We ran a mean-field microkinetic model on optB88-vdW//rev-vdW-DF2 (worse than guessing on published processes) on thermal ALD of Ru on Ru(10-15) from Ru(Me-amd)2(CO)2, then CH3OH (doses: 10 Pa for 2 s then 100 Pa for 10 s, with 5 s purges, Me-amd: N,N'-dimethylacetamidinate) (remark: this model missed its lab check; every site acts as a step edge in the model; the precursor already loosens a ligand as it lands; the model has no sink for the precursor's carbon, so any that stays limits growth; self-limited growth, with solid C favoured; growth that counts as self-limited may still rise with the dose; the cycles swing, perhaps falsely, and their mean is taken) and found that its net Ru atom uptake per ALD cycle at 100 °C is 0.46 atoms/nm². When thermal ALD of RuSi on Ru/Si-terminated CsCl-type RuSi(110) from RuH2(PF3)4, then SiCl4, then H2 (doses: 10 Pa for 2 s then 100 Pa for 10 s then 100 Pa for 10 s, with 5 s purges) is calculated with a mean-field microkinetic model on rev-vdW-DF2 (worse than guessing on published processes) (remark: this model missed its lab check; growth from the precursor alone may be false; self-limited growth, off the film's composition, with solid RuP favoured; the precursor alone deposits more if its residues can form a compound; growth that counts as self-limited may still rise with the dose), the net Ru atom uptake per ALD cycle at 400 °C is 4.7 atoms/nm².